{"formula": "aqueous cleavage of the Si-As bond of SiH2(OH)-AsH2 (a cluster model of arsenic-doped silicon) by HF2⁻", "case": "3 additional explicit water molecules, 1 M etchant, associative mechanism", "xc": "ωB97M-V/SMD//B3LYP-D4", "remark": "this method missed its lab check; the change with temperature is unreliable", "Gibbs free energy barrier at 80 °C (largest rise from the reactants or any preceding minimum) [kJ/mol]": 53.1, "log₁₀(k_TST/s⁻¹) per bond (80 °C, [etchant] = 1 M)": 5.0}
{"formula": "Ga-Sb bond breaking by HBr(aq) in GaSb modeled as a GaCl2(H2O)-SbH2 cluster", "case": "explicit solvation by 3 extra waters, 1 molar etchant in preassociated form, bond from metal to entering group formed first", "xc": "ωB97M-V/SMD//B3LYP-D4", "remark": "this method missed its lab check; the change with temperature is unreliable; the metal has fewer neighbors than in many solids, so may react far more easily than its film; the metal may hold too few waters; ωB97M-V's barriers on metals are below measured ones", "Gibbs free energy barrier at 80 °C (largest rise from the reactants or any preceding minimum) [kJ/mol]": 76.3, "log10 of the pseudo-first-order Eyring rate constant per bond in s⁻¹ at 80 °C and 1 mol/L preassociated etchant": 1.6}
{"formula": "aqueous cleavage of the Si-N bond of Si(OPO(OH)2)(OH)2-NHSiH3 (a cluster model of nitride in phosphoric acid) by HF with H3O⁺", "case": "reactants plus 3 explicit H2O, preformed etchant complex conc. 1 M, associative mechanism", "xc": "ωB97M-V/SMD//B3LYP-D4", "remark": "this method missed its lab check; the change with temperature is unreliable; ωB97M-V's Si-N barriers are far below those from measured etch rates", "Gibbs free energy barrier at 80 °C (largest rise from the reactants or any preceding minimum) [kJ/mol]": 15.7, "log10 of the pseudo-first-order Eyring rate constant per bond in s⁻¹ at 80 °C and 1 mol/L preassociated etchant": 10.5}
{"formula": "neutral Si–Ge bond hydrolysis in Si(SiH3)2(OH)–GeH3 (SiGe cluster model) in water", "case": "+3 explicit H2O, pure H2O, direct, no adduct", "xc": "ωB97M-V/SMD//B3LYP-D4", "remark": "this method missed its lab check; the change with temperature is unreliable; ωB97M-V's barriers for Ge and SiGe are far above those from measured etch rates", "Gibbs free energy barrier at 80 °C (largest rise from the reactants or any preceding minimum) [kJ/mol]": 83.6, "log10 of the per-bond transition state theory rate in s⁻¹ at 80 °C in pure H2O": 0.5, "Gibbs free energy barrier at 160 °C (largest rise from the reactants or any preceding minimum) [kJ/mol]": 97.2, "log10 of the per-bond transition state theory rate in s⁻¹ at 160 °C in pure H2O": 1.2}
{"formula": "the aqueous cleavage of the Ge-H bond of Ge(GeH3)(OH)2-H (a cluster model of germanium) by HF2⁻", "case": "3 further explicit waters, etchant at 1 mol/L, associative path", "xc": "ωB97M-V/SMD//B3LYP-D4", "remark": "this method missed its lab check; the change with temperature is unreliable; ωB97M-V's barriers for Ge and SiGe are far above those from measured etch rates", "Gibbs free energy barrier at 80 °C (largest rise from the reactants or any preceding minimum) [kJ/mol]": 123.8, "log₁₀(k_TST/s⁻¹) per bond (80 °C, [etchant] = 1 M)": -5.4}
{"formula": "aqueous cleavage of the Sn-O bond of Sn(OH)3-OZn(OH)(H2O)2 (a cluster model of an oxide of In, Ga, Zn or Sn, such as IGZO or ITO) by HCl", "case": "explicit solvation by 3 extra waters, 1 molar etchant in preassociated form, bond from metal to entering group formed first", "xc": "ωB97M-V/SMD//B3LYP-D4", "remark": "this method missed its lab check; the change with temperature is unreliable; the metal has fewer neighbors than in many solids, so may react far more easily than its film; the metal may hold too few waters; ωB97M-V's barriers on metals are below measured ones; forms with a further bridge, which can be much lower, were left out", "Gibbs free energy barrier at 80 °C (largest rise from the reactants or any preceding minimum) [kJ/mol]": 63.9, "log10 of the pseudo-first-order Eyring rate constant per bond in s⁻¹ at 80 °C and 1 mol/L preassociated etchant": 3.4}
{"formula": "the aqueous cleavage of the Si-Si bond of Si(OH)3-SiH3 (a cluster model of silicon) by F⁻", "case": "6 further explicit waters, etchant at 1 mol/L, associative path", "xc": "ωB97M-V/SMD//B3LYP-D4", "remark": "this method missed its lab check; the change with temperature is unreliable", "Gibbs free energy barrier at 80 °C (largest rise from the reactants or any preceding minimum) [kJ/mol]": 49.0, "log₁₀(k_TST/s⁻¹) per bond (80 °C, [etchant] = 1 M)": 5.6}
{"formula": "the aqueous oxidation of the Ge-Sn bond of Ge(OH)3-SnH3 (a cluster model of GeSn) by HO2⁻", "case": "3 further explicit waters, etchant at 1 mol/L, multistep oxidation", "xc": "ωB97M-V/SMD//B3LYP-D4", "remark": "this method missed its lab check; the change with temperature is unreliable", "Gibbs free energy barrier at 80 °C (largest rise from the reactants or any preceding minimum) [kJ/mol]": 69.4, "log₁₀(k_TST/s⁻¹) per bond (80 °C, [etchant] = 1 M)": 2.6}